Computed values

formula & symmetry & functional & result & lab value \\
\hline
ZnGa$_{2}$O$_{4}$ spinel & - & r2SCAN meta-GGA & density 6.18 g/cm³; energy above competing phases -54 meV/atom; cohesive energy 4.66 eV/atom & density 6.1544 g/cm³ \\
Cu2MgSiSeS3 & Pmn21 & r2SCAN meta-GGA & density 3.79 g/cm³; energy above competing phases 12 meV/atom; cohesive energy 3.99 eV/atom & - \\
orthorhombic MnPtZn$_{2}$ & Pmmn, orthorhombic & r2SCAN meta-GGA & density 11.14 g/cm³; energy above competing phases -39 meV/atom; cohesive energy 3.46 eV/atom; states at Fermi level 0.28 per eV per atom & - \\
M-YNbO$_{4}$ & - & r2SCAN meta-GGA & density 5.53 g/cm³; energy above competing phases -113 meV/atom; cohesive energy 7.12 eV/atom & density 5.57 g/cm³ (β-fergusonite, calculated from cell) \\
orthorhombic Ni$_{3}$O$_{4}$ & Cmmm, orthorhombic & r2SCAN+U & density 5.75 g/cm³; energy above competing phases 10 meV/atom & - \\
1T-TiTe2 & P-3m1 & optB88-vdW & density 6.10 g/cm³; energy above competing phases -31 meV/atom; states at Fermi level 0.51 per eV per atom & density 6.26 g/cm³ (CdI2 type, X-ray diffraction) \\
monoclinic Ag$_{2}$In$_{2}$GeS$_{6}$ & Cc, monoclinic & r2SCAN meta-GGA & density 4.54 g/cm³; energy above competing phases 0 meV/atom; cohesive energy 3.45 eV/atom & density 4.653 g/cm³ (monoclinic, calculated from X-ray cell) \\
AgInTe2 & P-4m2 & r2SCAN+rVV10 & density 5.94 g/cm³; energy above competing phases 10 meV/atom; cohesive energy 3.02 eV/atom & AgInTe2 (I-42d): cohesive energy 2.68 eV per atom (mass spectrometry); AgInTe2 (chalcopyrite, I-42d): density 6.12 g/cm³ (X-ray) \\
Sr2Ir & P-3m1 & optB86b-vdW & density 5.58 g/cm³; energy above competing phases 247 meV/atom; states at Fermi level 0.66 per eV per atom & - \\
Sn$_2$Pd$_2$Ce & P2$_1$/m & r2SCAN meta-GGA & density 8.72 g/cm³; energy above competing phases -9 meV/atom; cohesive energy 4.54 eV/atom; states at Fermi level 0.58 per eV per atom & - \\
tetragonal CuCd$_{2}$GaTe$_{4}$ & I$\bar{4}$, tetragonal & r2SCAN+rVV10 & density 5.91 g/cm³; energy above competing phases 12 meV/atom; cohesive energy 2.89 eV/atom & - \\
TlSrAsO4 & P212121 & r2SCAN meta-GGA & density 6.46 g/cm³; energy above competing phases 6 meV/atom; cohesive energy 4.59 eV/atom & - \\
Ga9As8N & P1 & r2SCAN meta-GGA & density 5.41 g/cm³; energy above competing phases 85 meV/atom; cohesive energy 3.35 eV/atom & - \\
Ca23PtHf4O32 & Cmmm & r2SCAN meta-GGA & density 4.52 g/cm³; energy above competing phases 52 meV/atom; cohesive energy 6.06 eV/atom & - \\
cubic NpGe$_{3}$ & Pm$\bar{3}$m, cubic & r2SCAN meta-GGA & density 9.82 g/cm³; energy above competing phases 43 meV/atom; cohesive energy 4.34 eV/atom; states at Fermi level 0.63 per eV per atom & - \\
V5GeSi2 & I4/mcm & r2SCAN meta-GGA & density 6.01 g/cm³; energy above competing phases 33 meV/atom; cohesive energy 5.10 eV/atom; states at Fermi level 0.54 per eV per atom & - \\
cubic Ca$_{3}$Ni$_{4}$Ga$_{4}$ & I$\bar{4}$3m, cubic & r2SCAN meta-GGA & density 5.36 g/cm³; energy above competing phases -37 meV/atom; cohesive energy 3.80 eV/atom; states at Fermi level 0.40 per eV per atom & - \\
orthorhombic Zr$_{2}$Si$_{3}$ & Fmmm, orthorhombic & r2SCAN meta-GGA & density 5.16 g/cm³; energy above competing phases 43 meV/atom; cohesive energy 5.82 eV/atom; states at Fermi level 0.15 per eV per atom & - \\
LaNi2Cu3 & P6/mmm & r2SCAN meta-GGA & density 8.43 g/cm³; energy above competing phases -4 meV/atom; cohesive energy 4.36 eV/atom; states at Fermi level 0.33 per eV per atom & - \\
triclinic La$_{5}$C$_{2}$I$_{9}$ & P$\bar{1}$, triclinic & r2SCAN+rVV10 & density 5.43 g/cm³; energy above competing phases -18 meV/atom; cohesive energy 4.64 eV/atom & - \\
hexagonal HfNiAl & P$\bar{6}$2m, hexagonal & r2SCAN meta-GGA & density 9.48 g/cm³; energy above competing phases -66 meV/atom; cohesive energy 5.54 eV/atom; states at Fermi level 0.33 per eV per atom & - \\
triclinic Zn$_{15}$NiV$_{16}$O$_{48}$ & P1, triclinic & r2SCAN+U & density 5.15 g/cm³; energy above competing phases 19 meV/atom & - \\
tetragonal NaInTe$_{2}$ & I$\bar{4}$2d, tetragonal & r2SCAN+rVV10 & density 4.38 g/cm³; energy above competing phases 20 meV/atom; cohesive energy 2.89 eV/atom & - \\
orthorhombic TiTa$_{2}$C & Cmmm, orthorhombic & r2SCAN+rVV10 & density 11.69 g/cm³; energy above competing phases 166 meV/atom; cohesive energy 7.72 eV/atom; states at Fermi level 0.58 per eV per atom & - \\